First-principles data

ωB97M-V/SMD//B3LYP-D4 run on second intermediate in the aqueous cleavage of the Hf-O bond of HfF3-OSi(OH)3 (a cluster model of a silicate of Hf) by HF2⁻, 3 further explicit waters, etchant at 1 mol/L, a path on which the metal first binds the new group; at this point: with the bond whole and a new group other than water on the metal finished: Hf(central)–O(leaving) Wiberg index = 0.64, intrinsic atomic orbital (IAO) charge of the departing oxygen = -1.00 e
ωB97M-V/SMD//B3LYP-D4 run on second intermediate in the aqueous cleavage of the Hf-O bond of Hf(OH)3-OY(OH)2(H2O) (a cluster model of doped or mixed HfO2) by H2O2 (keeping its O-O bond), 3 further explicit waters, etchant at 1 mol/L, a path on which the metal first binds the new group; at this point: with the bond whole and a new group other than water on the metal finished: Hf(central)–O(leaving) Wiberg index = 0.48, IAO charge on the central Hf atom = 1.71 e, intrinsic atomic orbital (IAO) charge of the departing oxygen = -0.82 e
ωB97M-V/SMD//B3LYP-D4 run on second transition state in the aqueous cleavage of the Hf-O bond of Hf(OH)3-OHf(OH)3 (a cluster model of HfO2) by oxalic acid, 3 further explicit waters, etchant at 1 mol/L, a path on which the metal first binds the new group; at this point: Hf-O forms finished: Hf(central)–O(leaving) Wiberg index = 0.59, WBI of the forming Hf–O bond = 0.06
ωB97M-V/SMD//B3LYP-D4 run on the second transition state in the aqueous cleavage of the Hf-O bond of Hf(OH)3-OZr(OH)3 (a cluster model of doped or mixed HfO2) by HF, 3 further explicit waters, etchant at 1 mol/L, a path on which the metal first binds the new group; at this point: Hf-O breaks finished: Hf(central)–O(leaving) Wiberg index = 0.08
ωB97M-V/SMD//B3LYP-D4 run on the second intermediate in the aqueous cleavage of the Hf-O bond of Hf(OSiH3)2(OH)-OSiH3 (a cluster model of a silicate of Hf) by H2O2 (keeping its O-O bond), 3 further explicit waters, etchant at 1 mol/L, a path on which the metal first binds the new group; at this point: with the bond whole and a new group other than water on the metal finished: Hf(central)–O(leaving) Wiberg index = 0.30, IAO charge on the central Hf atom = 1.65 e, intrinsic atomic orbital (IAO) charge of the departing oxygen = -0.84 e
ωB97M-V/SMD//B3LYP-D4 run on first transition state in the aqueous cleavage of the Hf-O bond of Hf(OH)3-OSi(OH)3 (a cluster model of a silicate of Hf) by H3PO4, 3 further explicit waters, etchant at 1 mol/L, a path on which the metal first binds the new group; at this point: Hf-O forms finished: WBI of the forming Hf–O bond = 0.10